{"formula": "InN:Sn (P6₃mc) with [Sn] = 8.9×10²⁰ cm⁻³ (2.78% of In sites)", "case": "periodic array of neutral dopants, at the undoped r2SCAN lattice, no spin-orbit coupling", "xc": "LAK on r2SCAN geometries", "remark": "not checked against measurements", "band velocity renormalization v/v_undoped at the Fermi surface (corrected for Brillouin-zone folding)": 1, "Bloch character of the unfolded band at the Fermi energy [%]": 98, "Sn-derived fraction of the band at the Fermi level EF [%]": 1.5, "site-projected band weight at the Fermi surface (replaced atom, before doping) [%]": 1.1}
{"formula": "HCOOH(ads) → HCOO(ads) + H(ads) on Mo(321) at a Cl precoverage of 7.2 nm⁻²", "case": "1.11 nm² cell", "xc": "harmonic transition-state theory on r2SCAN+rVV10//rev-vdW-DF2", "remark": "the same calculation in rev-vdW-DF2 missed its lab check on clean surfaces' barriers; any barrier to entering the layer is left out", "common logarithm of the reaction probability per surface collision from the gas phase at 300 °C, layer blocking not included": 0.0}